Relaxed structures from a DFT study of these cases:
- an O vacancy with added H near the interface of amorphous HfO2 on amorphous SiO2
- an O vacancy near the interface of amorphous HfO2 on amorphous SiO2

They can include metastable forms and reference structures, such as a clean host or a free molecule. Learned potentials proposed many of the starting structures, and made any amorphous part.

A periodic cell (HHf40O149Si35, charge -1), relaxed in r2SCAN:
225
Lattice="11 0 0 0 11 0 0 0 24.3671" pbc="T T T"
O 7.048 3.707 0.048
Si 7.992 2.381 0.173
Hf 8.054 7.358 0.158
Hf 3.357 10.778 0.207
O 1.232 3.264 0.551
O 0.87 8.74 0.627
O 7.016 1.274 0.903
Hf 4.349 7.601 0.898
O 9.313 2.805 1.058
Hf 10.596 4.603 1.145
O 1.68 0.289 1.244
O 6.264 8.011 1.205
O 9.053 8.716 1.395
Hf 10.848 10.451 1.421
O 8.725 5.824 1.476
Hf 7.271 10.106 1.463
O 3.516 9.31 1.835
O 9.002 0.16 1.95
O 4.007 0.918 1.852
Hf 2.253 2.116 2.069
O 0.657 5.86 2.265
O 4.145 3.39 2.522
O 3.444 6.715 2.458
Hf 5.654 1.973 2.712
O 0.148 1.329 2.862
O 5.846 10.819 2.92
O 7.381 3.026 2.955
O 0.192 9.161 3.014
Hf 9.238 1.887 3.101
O 9.817 4.123 3.212
Hf 7.902 4.986 3.221
Hf 1.608 7.635 3.18
O 7.545 9.155 3.276
O 1.481 3.436 3.399
Hf 9.329 8.295 3.404
Hf 3.736 10.463 3.486
O 5.98 5.506 3.622
Hf 4.011 5.104 3.685
O 2.546 1.013 3.902
O 8.196 0.599 4.338
Hf 0.389 4.983 4.322
O 8.362 6.679 4.309
O 10.926 7.111 4.383
O 2.756 8.772 4.385
O 5.364 1.721 4.636
O 2.188 5.979 4.568
Hf 6.668 10.096 4.837
Hf 1.137 1.955 5.008
O 10.034 2.32 5.134
O 4.68 10.19 5.21
O 3.852 3.882 5.31
O 9.272 9.112 5.303
O 7.667 4.441 5.423
O 6.134 8.158 5.359
O 4.477 6.268 5.57
O 0.331 0.149 5.743
Hf 6.538 6.239 5.721
O 1.266 3.87 5.815
O 10.194 5.315 6.015
Hf 9.24 0.309 6.053
Hf 4.074 8.355 6.098
Hf 9.853 7.324 6.21
Hf 4.468 2.224 6.37
O 2.419 1.643 6.629
Hf 9.105 3.622 6.552
Hf 2.742 5.146 6.587
O 7.305 10.656 6.655
O 8.062 6.85 7.04
O 8.411 1.837 7.078
O 0.445 8.07 7.146
O 2.812 9.672 7.304
Hf 0.893 10.102 7.344
O 3.051 7.027 7.363
O 4.848 0.644 7.578
O 5.927 2.973 7.606
O 5.136 8.643 7.785
O 9.823 10.383 7.789
O 0.017 3.035 8.004
O 3.418 3.654 7.953
O 1.249 5.468 8.04
O 5.854 5.763 8.026
Hf 6.787 1.03 8.149
Hf 1.787 2.272 8.482
O 8.825 4.255 8.459
O 0.965 0.487 8.812
Hf 1.662 7.395 8.813
Hf 7.773 6.023 8.899
Hf 4.288 10.122 8.958
O 9.782 6.499 9.243
Hf 5.09 4.051 9.258
Hf 10.817 4.651 9.256
Hf 4.947 7.408 9.414
O 6.357 10.576 9.44
O 8.478 1.25 9.602
H 3.323 1.33 9.597
O 3.156 8.442 9.649
O 0.402 8.947 9.573
Hf 9.999 10.812 9.772
O 3.762 5.754 9.917
O 6.978 7.531 9.882
O 5.895 2.209 10.089
O 6.869 4.628 10.176
O 1.392 3.506 10.266
O 1.028 6.24 10.504
Hf 7.966 2.927 10.597
O 8.982 9.284 10.648
O 9.841 3.693 10.902
Hf 10.329 7.715 10.876
Hf 6.849 9.318 10.9
O 3.959 3.612 11.055
O 10.762 0.855 11.225
O 4.144 10.546 11.216
Hf 4.289 1.669 11.451
Hf 2.587 5.084 11.453
O 5.058 8.107 11.54
Hf 0.284 2.588 11.86
O 8.974 6.613 11.923
O 7.187 10.89 12.108
O 2.386 1.748 12.32
Si 4.201 9.268 12.259
O 7.837 2.414 12.453
O 0.311 7.946 12.552
O 1.049 4.326 12.938
Si 6.983 1.158 13.049
O 5.419 1.626 13.02
O 3.459 5.933 13.025
O 7.262 8.215 13.018
O 2.836 8.831 12.995
Si 8.377 7.053 13.332
O 5.171 9.737 13.514
Si 1.84 1.435 13.848
O 0.338 1.992 13.781
Si 0.04 7.598 14.094
O 7.698 5.845 14.169
Si 6.169 8.657 14.177
O 1.827 10.888 14.178
O 9.646 4.144 14.257
O 9.444 7.771 14.331
Si 0.249 4.539 14.383
Si 4.314 6.048 14.382
Si 2.242 9.374 14.408
O 5.362 7.298 14.475
O 7.48 0.861 14.563
O 5.058 4.612 14.603
O 0.431 6.124 14.584
O 2.827 2.185 14.869
O 0.948 8.602 14.961
Si 8.411 4.755 15.133
O 7.055 9.353 15.352
O 3.357 9.296 15.575
O 7.231 3.803 15.748
O 0.716 3.904 15.8
O 3.459 6.279 15.764
Si 7.687 10.822 15.755
Si 5.614 3.914 15.961
O 4.963 2.457 16.279
O 9.236 10.884 16.268
Si 3.409 2.017 16.365
O 9.146 5.446 16.401
O 0.32 1.454 16.839
O 3.11 0.535 16.909
Si 3.362 9.96 17.04
O 6.869 0.289 17.066
Si 0.907 2.97 17.095
O 5.086 4.828 17.218
Si 4.213 6.21 17.203
O 2.51 2.946 17.349
Si 10.033 0.664 17.452
O 5.333 7.353 17.45
O 4.789 9.842 17.703
Si 8.962 5.729 17.969
O 2.373 9.12 18.004
O 9.166 1.818 18.229
O 7.659 6.585 18.216
Si 6.182 10.387 18.193
O 3.111 6.508 18.357
O 0.175 3.489 18.454
O 10.236 6.547 18.515
Si 6.46 7.533 18.595
O 7.022 9.053 18.573
O 10.424 10.605 18.619
O 8.728 4.351 18.773
Si 9.706 3.113 19.055
Si 2.617 7.905 19.056
O 5.973 0.287 19.499
O 1.238 7.621 19.784
Si 10.695 7.236 19.895
O 5.918 7.11 20.067
Si 9.912 10.211 20.111
O 3.676 8.402 20.194
O 9.876 8.6 20.22
O 8.432 10.783 20.404
Si 7.032 0.532 20.675
O 9.699 2.872 20.671
O 7.223 2.119 20.785
O 10.499 6.174 21.109
Si 4.743 7.565 21.087
O 10.908 10.882 21.2
Si 8.379 2.87 21.624
O 3.94 6.296 21.691
O 7.836 4.344 21.988
O 6.363 10.985 22.026
O 5.438 8.509 22.226
O 0.998 1.866 22.594
O 5.22 4.241 22.629
Si 0.437 0.327 22.655
Si 10.671 6.581 22.673
O 1.035 7.515 22.666
O 2.606 4.119 22.752
Si 3.889 5.149 22.855
O 8.555 2.057 23.032
Si 6.171 9.735 22.999
O 1.741 10.28 22.966
Si 6.705 4.649 23.124
O 9.427 7.452 23.145
Si 1.995 2.802 23.494
O 6.785 6.181 23.536
Si 1.615 8.684 23.585
O 10.775 5.321 23.693
O 3.221 8.614 23.83
O 7.537 9.343 23.771
O 10.461 0.029 23.875
O 3.145 1.799 24.042
O 3.945 5.915 24.267
O 5.309 10.275 24.277

A periodic cell (HHf40O149Si35, charge +2, net moment 1 μB), relaxed in r2SCAN:
225
Lattice="11 0 0 0 11 0 0 0 24.3671" pbc="T T T"
O 7.047 3.692 0.091
Si 8.02 2.385 0.181
Hf 8.057 7.375 0.151
Hf 3.346 10.784 0.201
O 1.224 3.297 0.558
O 0.893 8.742 0.696
O 7.048 1.272 0.938
Hf 4.373 7.635 0.857
O 9.331 2.802 1.094
Hf 10.618 4.617 1.137
O 1.688 0.317 1.301
O 6.279 8.051 1.253
Hf 10.864 10.474 1.445
O 8.738 5.821 1.468
O 9.04 8.712 1.453
Hf 7.264 10.081 1.487
O 4.039 0.934 1.84
O 3.503 9.332 1.847
O 9.011 0.143 2.037
Hf 2.306 2.163 2.025
O 0.659 5.902 2.281
O 3.446 6.747 2.424
O 4.187 3.429 2.493
Hf 5.69 1.988 2.615
O 5.85 10.826 2.943
O 0.143 1.359 2.96
O 7.387 3.064 2.961
Hf 9.23 1.897 3.115
Hf 1.611 7.677 3.136
O 0.203 9.207 3.072
O 9.816 4.144 3.249
Hf 7.92 5.012 3.16
O 1.504 3.478 3.369
O 7.534 9.181 3.358
Hf 9.337 8.368 3.453
Hf 3.757 10.495 3.476
Hf 4.036 5.167 3.599
O 5.998 5.587 3.584
O 2.587 1.062 3.885
Hf 0.401 5.011 4.305
O 8.357 6.709 4.339
O 8.175 0.634 4.427
O 10.924 7.134 4.405
O 2.823 8.759 4.387
O 5.437 1.731 4.58
O 2.212 6.005 4.563
Hf 1.13 1.981 4.949
Hf 6.669 10.172 4.877
O 9.986 2.32 5.194
O 3.94 3.944 5.282
O 4.669 10.274 5.272
O 7.576 4.445 5.429
O 9.273 9.155 5.417
O 4.489 6.333 5.534
O 6.145 8.246 5.489
Hf 6.553 6.285 5.639
O 0.337 0.197 5.811
O 1.295 3.885 5.791
O 10.171 5.277 6.013
Hf 9.237 0.387 6.112
Hf 4.097 8.391 6.069
Hf 4.501 2.29 6.198
Hf 9.83 7.29 6.2
O 2.513 1.722 6.51
Hf 9.006 3.639 6.512
Hf 2.774 5.18 6.518
O 7.256 10.702 6.781
O 8.047 6.803 7.048
O 0.419 8.098 7.147
O 8.386 1.856 7.2
O 2.761 9.57 7.194
Hf 0.878 10.117 7.372
O 3.179 6.986 7.482
O 5.921 2.85 7.587
O 4.658 0.74 7.795
O 3.446 3.706 7.922
O 4.994 8.829 7.934
O 9.964 10.655 7.95
O 0.092 2.902 8.042
O 1.237 5.467 7.959
O 5.832 5.771 8.056
Hf 6.809 0.986 8.313
Hf 1.914 2.314 8.414
O 8.844 4.246 8.456
H 4.36 1.342 8.562
Hf 1.583 7.346 8.736
O 1.866 0.323 8.776
Hf 7.804 6.061 8.933
Hf 3.773 10.175 8.971
Hf 5.114 4.025 9.249
Hf 10.84 4.589 9.202
O 9.824 6.485 9.204
Hf 4.872 7.32 9.253
O 0.343 8.982 9.591
O 8.381 1.143 9.707
O 3.052 8.401 9.659
O 6.046 10.482 9.652
O 6.891 7.599 9.781
O 3.828 5.731 9.93
Hf 9.899 10.711 9.917
O 5.965 2.217 10.064
O 1.463 3.529 10.228
O 6.892 4.645 10.173
O 1.051 6.22 10.46
Hf 8.004 2.974 10.592
O 8.944 9.135 10.709
O 0.009 0.895 10.908
O 9.896 3.668 10.857
Hf 10.396 7.617 10.907
O 4.024 3.6 11.036
Hf 6.922 9.328 11.053
O 5.007 8.308 11.179
O 3.762 10.599 11.181
Hf 4.308 1.658 11.443
Hf 2.603 5.044 11.455
Hf 0.355 2.58 11.829
O 8.991 6.556 11.905
Si 4.101 9.292 12.121
O 7.519 10.888 12.133
O 2.433 1.857 12.299
O 7.896 2.461 12.436
O 0.368 7.909 12.554
O 5.528 1.494 12.905
O 1.028 4.314 12.922
O 7.244 8.142 12.949
Si 7.123 1.159 13.038
O 3.463 5.888 13.003
O 2.928 8.67 13.011
O 5.285 9.724 13.194
Si 8.398 7.012 13.323
O 0.337 1.837 13.672
Si 1.878 1.399 13.804
O 2.018 10.832 13.964
Si 0.068 7.612 14.11
Si 6.148 8.661 14.096
O 9.641 4.159 14.23
O 7.701 5.85 14.186
O 9.46 7.794 14.273
Si 0.236 4.557 14.385
Si 4.302 6.037 14.377
O 5.301 7.339 14.37
Si 2.325 9.331 14.387
O 7.54 0.912 14.568
O 5.077 4.624 14.592
O 0.449 6.136 14.595
O 2.8 2.168 14.855
O 0.983 8.644 14.939
Si 8.412 4.742 15.15
O 7.008 9.403 15.237
O 3.442 9.303 15.549
O 7.226 3.792 15.743
O 0.709 3.852 15.75
O 3.46 6.289 15.751
Si 7.667 10.839 15.753
Si 5.608 3.914 15.965
O 4.937 2.461 16.248
O 9.195 10.845 16.31
Si 3.388 2.006 16.359
O 9.167 5.425 16.402
O 0.28 1.434 16.821
O 3.085 0.511 16.859
O 6.781 0.294 17.01
Si 3.365 9.946 17.042
Si 0.876 2.946 17.081
O 5.079 4.832 17.21
Si 4.209 6.216 17.203
O 2.48 2.926 17.335
O 5.323 7.373 17.416
Si 10.007 0.65 17.477
O 4.748 9.858 17.789
O 2.353 9.077 17.949
Si 8.947 5.728 17.971
O 9.136 1.808 18.241
O 7.638 6.59 18.158
Si 6.168 10.408 18.197
O 0.136 3.491 18.42
O 3.111 6.499 18.358
O 10.214 6.549 18.525
O 7.037 9.076 18.513
Si 6.461 7.559 18.558
O 10.422 10.61 18.65
O 8.695 4.353 18.774
Si 2.606 7.898 19.047
Si 9.678 3.116 19.05
O 6.004 0.317 19.497
O 1.228 7.623 19.781
Si 10.686 7.24 19.897
O 5.929 7.163 20.041
Si 9.904 10.209 20.137
O 3.659 8.407 20.189
O 9.868 8.599 20.244
O 8.431 10.789 20.443
Si 7.037 0.549 20.694
O 9.694 2.891 20.672
O 7.219 2.136 20.829
O 10.503 6.178 21.118
Si 4.746 7.581 21.067
O 10.897 10.874 21.24
Si 8.388 2.891 21.638
O 3.969 6.298 21.678
O 7.846 4.359 22.041
O 6.349 10.995 22.04
O 5.434 8.503 22.245
O 0.99 1.879 22.617
Si 0.416 0.345 22.68
O 5.219 4.239 22.674
Si 10.672 6.589 22.672
O 1.028 7.532 22.701
O 2.604 4.141 22.758
Si 3.895 5.167 22.849
Si 6.166 9.741 23
O 1.719 10.301 23.026
O 8.586 2.072 23.051
Si 6.702 4.645 23.164
O 9.433 7.463 23.162
Si 1.983 2.833 23.49
O 6.77 6.173 23.613
Si 1.602 8.695 23.619
O 10.779 5.333 23.704
O 3.213 8.645 23.838
O 7.533 9.354 23.794
O 10.455 0.052 23.924
O 3.117 1.842 24.111
O 3.94 5.949 24.261
O 5.298 10.266 24.295

A periodic cell (HHf40O149Si35, charge +2, net moment 1 μB), relaxed in r2SCAN:
225
Lattice="11 0 0 0 11 0 0 0 24.3671" pbc="T T T"
O 7.032 3.697 0.087
Hf 8.05 7.374 0.126
Si 8 2.387 0.179
Hf 3.313 10.768 0.221
O 1.2 3.291 0.559
O 0.821 8.72 0.583
O 7.032 1.269 0.942
Hf 4.353 7.622 0.882
O 9.313 2.817 1.083
Hf 10.615 4.636 1.134
O 6.263 8.036 1.244
O 1.635 0.278 1.295
Hf 10.822 10.388 1.348
O 9.042 8.721 1.419
O 8.733 5.831 1.46
Hf 7.258 10.079 1.478
O 3.997 0.907 1.861
O 3.431 9.293 1.891
O 9.028 0.146 1.997
Hf 2.247 2.13 2.031
O 0.655 5.914 2.292
O 4.194 3.405 2.494
O 3.448 6.726 2.46
Hf 5.672 1.974 2.631
O 0.181 1.469 2.944
O 5.821 10.797 2.939
O 7.383 3.039 2.966
O 0.21 9.164 3.019
Hf 9.239 1.897 3.086
Hf 7.912 4.992 3.145
O 9.821 4.153 3.237
Hf 1.633 7.664 3.183
O 7.543 9.169 3.326
O 1.564 3.518 3.384
Hf 9.339 8.328 3.425
Hf 3.738 10.485 3.501
Hf 4.015 5.117 3.618
O 5.986 5.541 3.588
O 2.577 1.05 3.91
Hf 0.397 5.019 4.314
O 8.34 6.687 4.311
O 8.168 0.615 4.378
O 10.923 7.134 4.422
O 2.786 8.765 4.475
O 5.407 1.709 4.594
O 2.21 6 4.593
Hf 6.657 10.156 4.847
Hf 1.112 1.998 4.93
O 9.981 2.324 5.171
O 3.913 3.901 5.303
O 4.658 10.265 5.297
O 7.602 4.436 5.434
O 6.123 8.23 5.448
O 9.256 9.123 5.36
O 4.503 6.3 5.559
Hf 6.566 6.264 5.615
O 0.304 0.18 5.673
O 1.286 3.875 5.81
O 10.175 5.3 6.02
Hf 9.22 0.362 6.068
Hf 4.112 8.371 6.101
Hf 4.457 2.241 6.225
Hf 9.836 7.313 6.219
Hf 9.047 3.634 6.52
Hf 2.769 5.165 6.547
O 2.445 1.634 6.564
O 7.226 10.71 6.735
O 8.034 6.799 7.046
O 0.461 8.103 7.124
O 8.408 1.839 7.173
Hf 0.9 10.139 7.224
O 3.149 7.008 7.44
O 2.826 9.656 7.377
O 5.911 2.813 7.576
O 4.652 0.705 7.835
O 9.907 10.439 7.791
O 3.43 3.657 7.922
O 0.008 3.004 7.99
O 1.249 5.478 7.99
O 5.093 8.686 7.957
O 5.826 5.726 8.1
Hf 6.849 0.984 8.288
Hf 1.78 2.321 8.403
O 8.836 4.244 8.459
H 4.273 1.286 8.58
Hf 1.622 7.376 8.744
O 1.151 0.446 8.776
Hf 7.806 6.009 8.92
Hf 4.051 10.046 9.038
Hf 5.109 3.966 9.246
Hf 10.821 4.634 9.227
O 9.814 6.505 9.209
Hf 4.928 7.23 9.356
O 0.435 8.945 9.616
O 6.137 10.403 9.562
O 8.437 1.115 9.654
O 3.144 8.339 9.698
Hf 10.173 10.735 9.774
O 3.817 5.684 9.928
O 6.938 7.524 9.854
O 5.932 2.143 10.072
O 1.405 3.506 10.233
O 6.891 4.567 10.164
O 1.056 6.219 10.469
Hf 8.022 2.903 10.598
O 9.078 9.252 10.657
O 9.861 3.71 10.883
Hf 10.419 7.635 10.912
O 3.995 3.586 11.033
Hf 7.079 9.331 10.997
O 10.811 0.91 11.147
O 5.094 8.387 11.21
O 3.845 10.613 11.183
Hf 4.282 1.673 11.489
Hf 2.578 5.034 11.475
Hf 0.303 2.615 11.891
O 8.966 6.628 11.889
O 7.317 10.904 12.133
Si 4.158 9.325 12.173
O 2.39 1.858 12.309
O 7.875 2.437 12.453
O 0.381 7.866 12.57
O 5.467 1.587 12.988
O 1.048 4.354 12.954
O 3.486 5.905 12.982
O 7.252 8.209 12.96
O 2.916 8.708 12.978
Si 7.046 1.181 13.076
Si 8.39 7.053 13.322
O 5.213 9.758 13.351
Si 1.867 1.424 13.835
O 0.343 1.917 13.757
O 1.992 10.855 13.981
Si 0.068 7.61 14.129
Si 6.149 8.683 14.132
O 9.657 4.174 14.232
O 7.707 5.863 14.159
O 9.461 7.808 14.281
Si 0.25 4.57 14.423
Si 4.32 6.04 14.364
O 5.337 7.325 14.367
Si 2.317 9.348 14.371
O 7.505 0.894 14.582
O 5.074 4.616 14.578
O 0.446 6.148 14.652
O 2.827 2.181 14.86
O 0.978 8.662 14.932
Si 8.413 4.758 15.132
O 7.031 9.386 15.284
O 3.425 9.296 15.538
O 7.231 3.8 15.717
O 3.47 6.294 15.733
O 0.715 3.87 15.794
Si 7.685 10.832 15.771
Si 5.614 3.911 15.95
O 4.963 2.453 16.25
O 9.229 10.867 16.274
Si 3.412 2.006 16.364
O 9.148 5.446 16.391
O 0.315 1.432 16.839
O 3.1 0.512 16.858
Si 3.374 9.943 17.027
O 6.841 0.285 17.059
Si 0.904 2.945 17.108
O 5.079 4.828 17.193
Si 4.208 6.211 17.191
O 2.51 2.927 17.346
O 5.322 7.362 17.427
Si 10.027 0.648 17.465
O 4.776 9.849 17.736
O 2.367 9.085 17.948
Si 8.944 5.721 17.966
O 9.162 1.803 18.239
O 7.625 6.558 18.188
Si 6.179 10.385 18.208
O 3.101 6.493 18.338
O 0.17 3.476 18.456
O 10.207 6.555 18.505
O 7.033 9.049 18.543
Si 6.452 7.535 18.577
O 10.404 10.579 18.623
O 8.72 4.34 18.761
Si 2.601 7.892 19.033
Si 9.699 3.106 19.058
O 5.981 0.277 19.517
O 1.22 7.619 19.758
Si 10.679 7.235 19.883
O 5.912 7.136 20.057
Si 9.896 10.2 20.118
O 3.651 8.395 20.181
O 9.863 8.592 20.245
O 8.426 10.78 20.447
Si 7.026 0.534 20.7
O 9.688 2.879 20.679
O 7.21 2.122 20.814
O 10.488 6.166 21.098
Si 4.729 7.574 21.072
O 10.914 10.883 21.187
Si 8.373 2.877 21.632
O 3.945 6.301 21.697
O 7.832 4.346 22.028
O 6.341 0.001 22.058
O 5.411 8.51 22.241
Si 0.428 0.345 22.631
O 0.994 1.882 22.596
Si 10.676 6.587 22.647
O 1.043 7.518 22.627
O 5.207 4.239 22.669
O 2.598 4.136 22.776
Si 3.885 5.164 22.861
O 8.559 2.063 23.049
Si 6.138 9.741 23.007
O 1.732 10.301 22.98
O 9.44 7.463 23.149
Si 6.692 4.641 23.152
Si 1.969 2.827 23.497
O 6.77 6.173 23.584
Si 1.599 8.687 23.551
O 10.791 5.347 23.698
O 7.51 9.351 23.792
O 10.445 0.046 23.855
O 3.196 8.637 23.853
O 3.085 1.824 24.133
O 3.939 5.942 24.277
O 5.271 10.255 24.31

A periodic cell (HHf40O149Si35, charge -1), relaxed in r2SCAN:
225
Lattice="11 0 0 0 11 0 0 0 24.3671" pbc="T T T"
O 7.061 3.696 0.074
Si 8.017 2.38 0.2
Hf 8.047 7.368 0.205
Hf 3.35 10.794 0.21
O 1.236 3.281 0.568
O 0.885 8.743 0.695
O 7.029 1.274 0.919
Hf 4.347 7.615 0.886
O 9.327 2.79 1.103
Hf 10.584 4.602 1.175
O 6.256 8.047 1.233
O 1.665 0.327 1.264
O 8.711 5.821 1.51
O 9.033 8.719 1.46
Hf 7.263 10.11 1.502
Hf 10.846 10.476 1.476
O 3.538 9.341 1.817
O 4.005 0.94 1.857
O 8.989 0.158 2.013
Hf 2.262 2.142 2.088
O 0.654 5.853 2.28
O 3.416 6.727 2.428
O 4.135 3.414 2.526
Hf 5.657 1.993 2.692
O 0.113 1.302 2.95
O 5.845 10.847 2.927
O 7.369 3.059 2.971
O 0.193 9.187 3.069
Hf 9.219 1.9 3.162
O 9.795 4.126 3.249
Hf 1.58 7.627 3.177
Hf 7.889 5.019 3.265
O 1.443 3.427 3.407
O 7.518 9.174 3.351
Hf 9.32 8.362 3.488
Hf 3.733 10.476 3.479
O 5.968 5.567 3.621
Hf 4.011 5.15 3.663
O 2.525 1.01 3.9
O 2.813 8.737 4.345
O 8.189 0.62 4.404
Hf 0.372 4.961 4.35
O 8.355 6.718 4.368
O 10.899 7.094 4.384
O 5.399 1.743 4.622
O 2.167 5.989 4.569
Hf 6.652 10.154 4.895
Hf 1.113 1.929 5.041
O 9.969 2.344 5.223
O 4.663 10.233 5.216
O 3.892 3.945 5.304
O 9.309 9.135 5.413
O 7.596 4.478 5.451
O 4.432 6.343 5.541
O 6.127 8.217 5.507
O 1.282 3.869 5.819
Hf 6.494 6.272 5.785
O 0.284 0.197 5.895
O 10.15 5.258 6.033
Hf 4.062 8.413 6.099
Hf 9.174 0.397 6.166
Hf 9.831 7.261 6.21
Hf 4.527 2.299 6.335
O 2.501 1.732 6.551
Hf 8.974 3.625 6.621
Hf 2.754 5.182 6.564
O 7.281 10.681 6.705
O 2.675 9.66 7.044
O 8.053 6.872 7.073
O 0.443 7.998 7.122
O 8.24 1.869 7.167
O 3.178 7.023 7.5
Hf 0.737 10.024 7.471
O 4.834 0.694 7.605
O 5.874 3.094 7.576
O 4.973 8.95 7.923
O 10.996 2.96 8.028
O 3.38 3.723 7.955
O 1.22 5.465 7.968
O 5.834 5.921 7.982
O 9.888 10.694 8.021
Hf 6.739 0.901 8.436
Hf 1.836 2.312 8.426
O 8.769 4.322 8.525
O 1.699 0.312 8.719
Hf 3.677 10.446 8.745
Hf 1.605 7.334 8.803
Hf 7.761 6.199 8.972
Hf 5.097 4.093 9.236
Hf 10.807 4.635 9.239
O 9.795 6.525 9.239
Hf 4.782 7.499 9.313
O 7.524 10.258 9.298
H 3.413 1.486 9.524
O 0.36 8.871 9.499
O 3.019 8.597 9.577
O 8.409 1.574 9.663
O 6.811 7.685 9.846
O 3.794 5.82 9.937
O 5.99 2.369 10.03
Hf 9.44 10.821 9.969
O 5.281 10.931 10.103
O 1.434 3.493 10.204
O 6.796 4.844 10.199
O 1.058 6.167 10.464
Hf 7.972 3.211 10.631
O 10.815 0.874 10.892
O 9.929 3.744 10.911
Hf 10.415 7.685 10.923
O 3.985 3.545 10.989
O 9.022 9.101 10.977
Hf 6.831 9.452 11.008
O 4.917 8.498 11.181
Hf 4.382 1.497 11.315
Hf 2.616 4.989 11.429
Hf 0.348 2.501 11.768
O 9.068 6.471 11.904
O 7.669 0.053 11.953
Si 4.026 9.602 12.142
O 2.431 1.724 12.237
O 7.883 2.606 12.481
O 0.494 7.869 12.549
O 5.576 1.497 12.838
O 1.05 4.265 12.91
O 7.292 8.131 12.869
Si 7.175 1.228 12.956
O 3.46 5.882 12.976
O 3.072 8.693 13.152
O 5.433 9.792 13.167
Si 8.45 7.019 13.266
O 0.359 1.827 13.652
Si 1.895 1.349 13.753
Si 6.207 8.652 14.01
Si 0.131 7.575 14.08
O 1.939 10.807 14.124
O 9.635 4.141 14.241
O 7.732 5.892 14.179
O 9.52 7.801 14.217
Si 0.242 4.513 14.337
Si 4.313 6.082 14.317
O 5.343 7.349 14.331
O 7.594 0.852 14.474
Si 2.36 9.308 14.461
O 5.086 4.667 14.571
O 0.444 6.087 14.589
O 2.82 2.138 14.814
O 1.036 8.553 14.988
Si 8.421 4.77 15.129
O 7.095 9.325 15.194
O 0.687 3.821 15.731
O 7.227 3.83 15.738
O 3.482 6.344 15.708
O 3.447 9.312 15.667
Si 7.665 10.796 15.671
Si 5.609 3.963 15.936
O 4.937 2.516 16.235
Si 3.397 2.031 16.318
O 9.157 10.839 16.333
O 9.151 5.452 16.406
O 0.273 1.412 16.828
O 6.682 0.244 16.87
O 3.154 0.56 16.917
Si 0.868 2.931 17.053
Si 4.239 6.286 17.146
Si 3.36 9.99 17.125
O 5.081 4.885 17.187
O 2.471 2.939 17.298
O 5.386 7.413 17.354
Si 9.995 0.635 17.474
O 4.712 9.852 17.942
Si 8.947 5.724 17.974
O 2.307 9.17 18.045
Si 6.173 10.425 18.147
O 7.66 6.603 18.229
O 9.127 1.791 18.252
O 3.159 6.598 18.315
O 0.134 3.471 18.406
O 10.223 6.519 18.546
Si 6.475 7.596 18.538
O 7.067 9.109 18.479
O 10.431 10.6 18.647
O 8.692 4.337 18.76
Si 9.679 3.104 19.046
Si 2.6 7.938 19.072
O 6.113 0.404 19.403
O 1.239 7.558 19.788
Si 10.691 7.213 19.919
O 5.892 7.218 20.005
Si 9.937 10.203 20.142
O 9.898 8.593 20.242
O 3.618 8.425 20.251
O 8.469 10.784 20.456
Si 7.073 0.548 20.669
O 9.704 2.893 20.668
O 7.242 2.129 20.855
O 10.484 6.171 21.147
Si 4.733 7.586 21.08
O 10.931 10.872 21.234
Si 8.409 2.892 21.658
O 3.98 6.272 21.657
O 7.859 4.363 22.029
O 6.334 10.934 21.954
O 5.439 8.477 22.257
O 0.98 1.873 22.63
Si 0.424 0.332 22.699
O 5.236 4.235 22.656
Si 10.649 6.587 22.708
O 1.006 7.531 22.708
O 2.611 4.123 22.753
Si 3.902 5.149 22.845
Si 6.168 9.733 22.993
O 1.727 10.289 23.019
O 8.606 2.078 23.064
Si 6.716 4.65 23.161
O 9.408 7.462 23.182
Si 1.993 2.815 23.508
O 6.782 6.176 23.596
Si 1.6 8.69 23.631
O 10.754 5.325 23.724
O 3.209 8.617 23.834
O 7.527 9.361 23.794
O 10.447 0.021 23.918
O 3.147 1.814 24.046
O 3.944 5.935 24.246
O 5.29 10.309 24.242
